Simulation summary

AgCuCdSnSe3S [P1]; sX-LDA (remark: doubtful: it includes the strain energy of another functional's geometry); mixing enthalpy with respect to I4̄ AgCuCdSnSe₄ and I4̄ AgCuCdSnS₄: 0.447 meV per atom